Computed values

monoclinic MoTlF6 [C2/m] | r²SCAN+U | magnetic moment 0.1 μB per atom
tetragonal Mg2Sc3Y [P4/mmm] | r2SCAN meta-GGA | magnetic moment 0.0 μB per atom
tetragonal GaIrNiTa [I-4m2] | r2SCAN meta-GGA | magnetic moment 0.3 μB per atom
K3FeO3 [C2/m] | r²SCAN+U | magnetic moment 0.0 μB per atom
cubic Ta2Ga2Cu3CaO12 [Pn-3] | r2SCAN meta-GGA | magnetic moment 0.0 μB per atom
orthorhombic Sn2ZnLa3 [Pnma] | r2SCAN meta-GGA | magnetic moment 0.2 μB per atom
cubic VAgCs2Br6 [Fm-3m] | r²SCAN+U+rVV10 | magnetic moment 0.0 μB per atom
tetragonal CrGaCl2F [P4/mmm] | r²SCAN+U | magnetic moment 0.0 μB per atom
Ba3CaNp2O9 [C2] | r²SCAN+U | magnetic moment 0.0 μB per atom
triclinic OsBrCl4 [P-1] | r²SCAN+rVV10 | magnetic moment 0.0 μB per atom
orthorhombic AlY3N [Cmcm] | r2SCAN meta-GGA | magnetic moment 0.0 μB per atom
RuO2F [Pnna] | r2SCAN meta-GGA | magnetic moment 0.0 μB per atom
monoclinic VHf2Ba3O9 [C2/m] | r²SCAN+U | magnetic moment 0.0 μB per atom
monoclinic WRb3I2F6 [C2/m] | r²SCAN+U | magnetic moment 0.1 μB per atom
monoclinic (NH4)2CdNi(SCN)6 [P2_1/c] | r²SCAN+rVV10 | magnetic moment 0.1 μB per atom
monoclinic PuPbTl2S4 [P2/m] | r²SCAN+rVV10 | magnetic moment 0.0 μB per atom
tetragonal Cu2CaSrO4 [I4/mmm] | r2SCAN meta-GGA | magnetic moment 0.0 μB per atom
cubic Co6Zr12Sb [Im-3] | r2SCAN meta-GGA | magnetic moment 0.1 μB per atom
tetragonal Co2CaO4 [I4_1/a] | r²SCAN+U | magnetic moment 0.0 μB per atom
orthorhombic C3H7MnNO7 [P2_12_12_1] | r²SCAN+U+rVV10 | magnetic moment 0.0 μB per atom
CaFe2Ge3 [Cmcm] | r2SCAN meta-GGA | magnetic moment 0.0 μB per atom
monoclinic CrAlFeO4 [C2/c] | r²SCAN+U | magnetic moment 0.1 μB per atom
ScCoSb [F-43m] | r2SCAN meta-GGA | magnetic moment 0.0 μB per atom
Co4CuAl5 [P4/mmm] | r2SCAN meta-GGA | magnetic moment 0.0 μB per atom
Ni5Se8 [F-43m] | r2SCAN meta-GGA | magnetic moment 0.0 μB per atom
tetragonal Co6Fe [I4/mmm] | r2SCAN meta-GGA | magnetic moment 2.0 μB per atom
monoclinic USr2Na3S6 [C2/m] | r²SCAN+rVV10 | magnetic moment 0.0 μB per atom
V2Fe2Co [Cmc21] | r2SCAN meta-GGA | magnetic moment 0.6 μB per atom
tetragonal Ru3CrTi4 [P4/mmm] | r2SCAN meta-GGA | magnetic moment 0.0 μB per atom
hexagonal Al3FeHf3Ge2 [P-62m] | r2SCAN meta-GGA | magnetic moment 0.0 μB per atom
monoclinic C32H20Cl4Cu2N2O8 [C2/m] | r²SCAN+rVV10 | magnetic moment 0.0 μB per atom
cubic Fe4WTa [F-43m] | r2SCAN meta-GGA | magnetic moment 1.6 μB per atom